Simulation summary

a collision-limit estimate on CCSD(T)//PBE0-D3(BJ) predicts that the gas-phase reaction FeCpEt(CO)2 → FeCpEt(CO) + CO (remark: not checked against measurements; a ground state's spin is unsure; a large T1 diagnostic) has a log10 of an upper bound on the high-pressure rate constant in s⁻¹ (200 °C) of 4.0, a log10 of an upper bound on the high-pressure rate constant in s⁻¹ (300 °C) of 6.4 and a log10 of an upper bound on the high-pressure rate constant in s⁻¹ (400 °C) of 8.0. a collision-limit estimate on r2SCAN-D4//PBE0-D3(BJ) predicts that the gas-phase reaction Mo(C6H6)(CO)3 → Mo(C6H6)(CO)2 + CO (remark: not checked against measurements) has a log10 of an upper bound on the high-pressure rate constant in s⁻¹ (200 °C) of -8.3, a log10 of an upper bound on the high-pressure rate constant in s⁻¹ (300 °C) of -3.7 and a log10 of an upper bound on the high-pressure rate constant in s⁻¹ (400 °C) of -0.4. a collision-limit estimate on CCSD(T)//PBE0-D3(BJ) gives the gas-phase reaction Zr(OMe)4(NHMe2) → Zr(OMe)4 + HNMe2 (remark: not checked against measurements) a log10 of an upper bound on the high-pressure rate constant in s⁻¹ (200 °C) of 9.4, a log10 of an upper bound on the high-pressure rate constant in s⁻¹ (300 °C) of 10.8 and a log10 of an upper bound on the high-pressure rate constant in s⁻¹ (400 °C) of 11.8. a collision-limit estimate on PBE0-D3(BJ) gives the gas-phase reaction InCl2(acac) → InCl(acac) + Cl (acac: acetylacetonato) (remark: not checked against measurements) a log10 of an upper bound on the high-pressure rate constant in s⁻¹ (200 °C) of -24.9, a log10 of an upper bound on the high-pressure rate constant in s⁻¹ (300 °C) of -17.5 and a log10 of an upper bound on the high-pressure rate constant in s⁻¹ (400 °C) of -12.3.